First-principles data

Y6As3P2Te in C2/m, No. 12 by r2SCAN => elastic constant C11 186 GPa, elastic constant C12 28.5 GPa, elastic constant C13 32.6 GPa, elastic constant C22 155 GPa, elastic constant C23 63.3 GPa, elastic constant C33 149 GPa
TmBi2O4Cl in P4/mmm, No. 123 by r2SCAN => elastic constant C11 187 GPa, elastic constant C12 102 GPa, elastic constant C13 32.4 GPa, elastic constant C33 92.6 GPa, elastic constant C44 25.5 GPa, elastic constant C66 97.8 GPa
C17H16N4 in Pc by r²SCAN+rVV10 => elastic constant C46 1.5 GPa
RbLiZnO2 in I-4m2, No. 119 by r2SCAN => elastic constant C11 141 GPa, elastic constant C12 19.1 GPa, elastic constant C13 25.7 GPa, elastic constant C33 90.4 GPa, elastic constant C44 9.8 GPa, elastic constant C66 50.1 GPa
ScTaIr2 in P4/mmm, No. 123 by r2SCAN => elastic constant C11 313 GPa, elastic constant C12 165 GPa, elastic constant C13 149 GPa, elastic constant C33 313 GPa, elastic constant C44 95.0 GPa, elastic constant C66 75.1 GPa
Mg2O(SO4) in C2/m by r2SCAN => elastic constant C11 116 GPa, elastic constant C12 31.3 GPa, elastic constant C13 42.3 GPa, elastic constant C22 190 GPa, elastic constant C23 42.5 GPa, elastic constant C33 165 GPa
Cu8O7 in Cm, No. 8 by r2SCAN => elastic constant C11 248 GPa, elastic constant C12 94.4 GPa, elastic constant C13 148 GPa, elastic constant C22 205 GPa, elastic constant C23 59.1 GPa, elastic constant C33 163 GPa
C6H4N2S3 in Cc by r²SCAN+rVV10 => elastic constant C44 12.9 GPa, elastic constant C55 11.6 GPa, elastic constant C66 10.5 GPa, elastic constant C15 -4.2 GPa, elastic constant C25 2.5 GPa, elastic constant C35 -3.4 GPa
Ag6NbF12 in R-3, No. 148 by r2SCAN => elastic constant C15 -0.1 GPa
Nb4SiC2 in Cmcm, No. 63 by r2SCAN => elastic constant C44 100 GPa, elastic constant C55 161 GPa, elastic constant C66 183 GPa
Fe3NiAs4 in Pm, No. 6 by r2SCAN => elastic constant C44 79.5 GPa, elastic constant C55 94.7 GPa, elastic constant C66 101 GPa, elastic constant C15 -0.4 GPa, elastic constant C25 -2.3 GPa, elastic constant C35 -0.5 GPa
SrPt6B4 in P-3m1 by r2SCAN => elastic constant C11 197 GPa, elastic constant C12 180 GPa, elastic constant C13 116 GPa, elastic constant C33 450 GPa, elastic constant C44 32.4 GPa, elastic constant C14 -1.8 GPa